Simulation summary

With r2SCAN ΔSCF on r2SCAN+rVV10 geometries, we obtain for a surface Zn atom (bonded to 4 O; 1.3 Å below the adsorbate-free surface's top heavy atom; one of 3 alike) beside intact adsorbed Si2H6 on hydroxylated wurtzite ZnO(0001), with 5.6 bridging OH per nm² (coverage 0.92 per nm²) (remark: its lab check passed, but had no case like this; the slab has an unscreened polarization field; the slab's own field lowers the top's lines by roughly 0.2 eV against the substrate's; at best metastable, as a reacted form is lower; a bond of the surface opens) a Zn 2p3/2 binding energy shift relative to the substrate peak of 0.60 eV and an initial-state contribution to the substrate-referenced zinc 2p3/2 binding-energy shift of 0.37 eV.
With LAK on r2SCAN geometries, we obtain for a Ga atom (bonded to 4 O; 3.86 Å from the defect) at an O vacancy (charge +2; the missing O was bonded to 1 In and 2 Ga; nearest metals Ga at 2.0 Å, In at 2.0 Å, Ga at 3.0 Å, Ga at 3.1 Å and Ga at 3.5 Å) in a-InGaZnO (In:Ga:Zn = 2:3:1) (remark: such values missed their lab check; a learned potential made the glass) a C_Q(⁷¹Ga) of 26.8 MHz.
Calculations on the band of the symmetric B-F stretch of F bonded to B (one mode per cell) at the reacting site before the step F* + BF2* → BF3 (earlier: BF3 dissociates at its bond to F) on pristine Rh(111) (1.0 nm² cell) with DFT-PBEsol yield a bond length averaged over the stretching bonds of 1.357 Å.
Calculations on the reaction CNH2* → NH2* + C* on Al/Cu-terminated θ-CuAl2(101) with harmonic transition-state theory on optB88-vdW//rev-vdW-DF2 (remark: the same calculation in rev-vdW-DF2 missed its lab check on barriers; the surface itself rearranges) yield a log10 of the site-normalized backward rate constant in s⁻¹ at unit coverages, 300 °C of 0.2.
Calculations on Sb/β-Si3N4(0001) (single adatom, clean surface) with r2SCAN+rVV10 (remark: the surface is metastable, as it has a lower form) yield a shortest interatomic distance to N at the top of the lowest hopping barrier of 2.09 Å, a Δz from the clean surface's topmost atom, at the saddle point of the hop with the lowest activation energy of 1.37 Å, a Bader charge at the saddle point for the most favorable hop of 0.49 e and an adatom spin moment magnitude (Hirshfeld) at the lowest-barrier hopping saddle point of 0.90 μ_B.
With r2SCAN+rVV10 on r2SCAN geometries, we obtain for amorphous HfO2 with one added Mg atom (Fermi level at mid-gap) (remark: not checked against measurements; a learned potential made the glass) a most stable charge state of 2 e.
Calculations on an O atom (of a hydroxyl; neighbours Ga at 1.93 Å (which has 4 O), Zn at 2.07 Å (4 O), Zn at 2.31 Å (5 O); H at 0.969 Å; 0.97 Å from the defect) at interstitial H (charge +1; as a hydroxyl; nearest metals Ga at 2.5 Å, Zn at 2.6 Å, Zn at 2.9 Å, Zn at 2.9 Å and Zn at 3.0 Å) in amorphous Ga-Zn oxide (Ga:Zn = 1:5) with LAK ΔSCF on r2SCAN geometries (remark: a learned potential made the glass; without the cell's charged background, about 0.2 eV higher per unit of positive charge) yield an O 1s binding energy relative to the average for oxygen in the defect-free film of 2.37 eV.
Calculations on the (42-61) twin boundary of TaN with the WC structure with r2SCAN + Landauer transport (remark: this method missed its lab check on pure metals' clean boundaries; sensitive to the cell, as the crystal has few channels) yield a specific resistance of 133 fΩ m², a mean electron reflection probability of 82.1 % and a Landauer conductance per unit area of 0.006190 ×10¹⁵ S/m².
With DFT-HSE06, we obtain for a nearest-neighbor Ta(Hf)–Lu(Hf) pair in monoclinic HfO2 (charge +1, spin 1/2, about C1 symmetry, nucleus: Hf with 7 O at 2.03 to 2.29 Å, 2.14 Å from the atom with the most spin) an atomic spin population (Voronoi partitioning) of -0.014 electrons, a local s-channel spin population (PAW-sphere projection) of -0.001 electrons, a p-projected spin magnetization within the atom's PAW sphere of -0.001 electrons and a d-orbital spin population in the atom's PAW sphere of -0.014 electrons.
Calculations on cubic AlAs in F-43m, cubic (in tension along [210], other stresses relaxed) with DFT-r2SCAN yield a transverse strain perpendicular to the loading direction and to [001] at 30% tensile strain of 0.5 %.
With r2SCAN with semicore states, we obtain for an O atom (bonded to 2 Ga and 2 Zn at 1.88 to 2.26 Å) in amorphous gallium-zinc oxide (1:1 Ga:Zn) (defect-free, quenched sample 5) (remark: such values missed their lab check; a learned potential made the glass) a ¹⁷O quadrupolar coupling constant C_Q of 4.16 MHz.
With harmonic transition-state theory on r2SCAN+rVV10//rev-vdW-DF2, we obtain for the reaction Zr(CH2)* → Zr* + CH2* on Al-terminated D023-ZrAl3(110) (remark: the same calculation in rev-vdW-DF2 missed its lab check on barriers) a log10 of the forward rate constant in s⁻¹ at 200 °C of 3.4, a log10 of the forward rate constant in s⁻¹ at 300 °C of 5.1, a log10 of the forward rate constant in s⁻¹ at 400 °C of 6.3 and a log10 of the site-normalized backward rate constant in s⁻¹ at unit coverages, 300 °C of 5.7.